[r2SCAN ΔSCF on r2SCAN+rVV10 geometries] hydroxylated anatase TiO2(001), with 4.7 terminal OH per nm², Xe atom (no bond to the surface) of reacted XeF2 (split into Xe (with no bond to the surface) and 2 × F (on Ti)), coverage 0.78 per nm² (remark: not checked against measurements; the real surface's full reconstruction is left out; other products may be lower): core-level Xe 3d5/2 binding-energy shift (relative to Xe bonded to 2 F in gaseous XeF2) = -4.50 eV, initial-state part of the Xe 3d5/2 shift (relative to Xe bonded to 2 F in gaseous XeF2) = -3.56 eV, final-state (screening) part of the Xe 3d5/2 shift (relative to Xe bonded to 2 F in gaseous XeF2) = -0.94 eV
[PBEsol ΔSCF on r2SCAN+rVV10 geometries] aminated (001) surface of monoclinic HfO₂ with 3.8 bridging NH₂ and 3.8 bridging OH groups per nm², Xe atom (no bond to the surface) of reacted XeF2 (split into Xe (with no bond to the surface) and 2 × F (on Hf)), adsorbed at an areal density of 0.95/nm² (remark: not checked against measurements; the surface is metastable, as it has a lower form; other products may be lower): core-level Xe 3d5/2 binding-energy shift (relative to Xe bonded to 2 F in gaseous XeF2) = -4.54 eV